| Formula | Space group | Theory | Remark | Energy of mixing from TlSnBr3 and KSnBr3 in the R3c structure [meV/atom] |
|---|---|---|---|---|
| Sn2TlKBr6 | R3 | PBEsol+SOC | doubtful: it includes the strain energy of another functional's geometry | -0.140 |